First-principles data

Within HSE, the germanium–boron complex (Ge<sub>Si</sub>–B<sub>C</sub>) in 4H-silicon carbide (lowest-energy configuration for each charge state) (remark: not checked against measurements) is found to have a ΔE<sub>f</sub> (q = -1, E<sub>F</sub> = E<sub>VBM</sub>) at a hydrostatic volume change ΔV/V<sub>0</sub> = -1.5% of 177 meV, a ΔE<sub>f</sub> (q = -1, E<sub>F</sub> = E<sub>VBM</sub>) at a hydrostatic volume change ΔV/V<sub>0</sub> = +1.5% of -174 meV, a strain-induced shift in formation energy under -2% in-plane biaxial strain on (001), q = -1, E<sub>F</sub> = E<sub>VBM</sub> of 345 meV, a strain-induced shift in formation energy under +2% in-plane biaxial strain on (001), q = -1, E<sub>F</sub> = E<sub>VBM</sub> of -504 meV, a ΔE<sub>form</sub> (-1% strain, uniaxial stress ∥ [100], q = -1, E<sub>F</sub> at VBM, most stable orientation) of 14 meV and a ΔE<sub>form</sub> (+1% strain, uniaxial stress ∥ [100], q = -1, E<sub>F</sub> at VBM, most stable orientation) of -123 meV.
the reaction Pt(CH3)2(CO)2* → Pt(CH3)(CO)2* + CH3* on Si-terminated PtSi(011) (axes b < a < c) precovered with 17.7 Pt per nm² (1.58 nm² cell) was studied in harmonic transition-state theory on rev-vdW-DF2 (remark: this method missed its lab check on clean surfaces' barriers; an adsorbed state may be short-lived; it may split as it lands; may be too fast, as any rise to the separated fragments isn't counted), where its log₁₀ of the forward rate constant k<sub>f</sub> (s⁻¹) at 200 °C equals 8.1, its log₁₀ of the forward rate constant k<sub>f</sub> (s⁻¹) at 300 °C equals 9.0 and its log₁₀ of the forward rate constant k<sub>f</sub> (s⁻¹) at 400 °C equals 9.6.
Within r²SCAN, antipolar orthorhombic (Pbca) Hf0.25Zr0.75O2 with Mg on 6.25% of the cation sites and compensating vacancies on 3.12% of the O sites (stress-free, one quasi-random Zr23Hf7Mg2O62 cell) (remark: not checked against measurements) is found to have a pseudocubic lattice parameter, shortest axis of 5.040 Å, a length of the middle pseudocubic axis of 5.113 Å and a largest pseudocubic lattice parameter of 5.221 Å.
An O atom (bonded to 3 In at 2.11 to 2.27 Å) in amorphous In-Ga-Zn-O (In:Ga:Zn = 10:1:1) (quenched, defect-free, sample ID 7) was studied in HSE06 on r2SCAN geometries (remark: such values missed their lab check; a learned potential made the glass), where its NQCC C_Q for ¹⁷O equals -3.32 MHz.
the post-reaction complex of the ligand exchange Hf(CH₃O)₄ + AlCl₃ → Hf(CH₃O)₃Cl + Al(CH₃O)Cl₂ in the gas phase (in the singlet electronic state) was studied in ωB97X-D3(BJ), where its S − S(separated reactants) at 298 K and 1 bar equals -180.8 J/(mol K), its additional inter-reactant O–Al bond distance equals 1.79 Å, its O–Al Mayer BO (additional inter-reactant bond) equals 0.73 and its total Hirshfeld charge of the reactant 1 fragment equals 0.28 e.
Within HSE06 at r2SCAN's lattice, P on Si's site next to a vacancy of Zr in ZrSiO4 (space group I41/amd) (charge -1, C1 symmetry, local vibrational mode: the 3rd highest of 3 found about its light atoms, in a phonon gap) (remark: its lab check passed, but had no case like this) is found to have a harmonic wavenumber of 732 cm⁻¹.
F on O's site next to Mg on Al's site in rhombohedral LaAlO3 (space group R-3c) (charge 0, atom: O with 1 Al at 1.85 Å, 1 Mg at 1.99 Å and 4 La at 2.46 to 2.91 Å, 2.0 Å from the defect) was studied in r²SCAN, where its ground-state partial charge on oxygen from Bader analysis equals -1.52 e and its change in O Bader charge relative to the perfect crystal equals 0.03 e.
Within r2SCAN+rVV10, the VN/Al<sub>0.86</sub>B<sub>0.14</sub>N/VN stack in short circuit ((0001)-oriented wurtzite film, N-terminated (111) electrodes) (8 cation planes, ordered alloy with zigzag chains of the minority cation, rock-salt VN strained to the film, single domain, planes counted from the interface the polarization points away from) (remark: not checked against measurements; an electrode reconstructed; an interface reacted) is found to have a DOS at the Fermi level in cation layer 1 of 0.0039 per eV per cation, a DOS at the Fermi level in cation layer 2 of 0.00023 per eV per cation, a DOS at the Fermi level in cation layer 3 of 2.2e-05 per eV per cation, a DOS at the Fermi level in cation layer 4 of 4.3e-06 per eV per cation, a DOS at the Fermi level in cation layer 5 of 1.3e-05 per eV per cation and a DOS at the Fermi level in cation layer 6 of 0.00011 per eV per cation.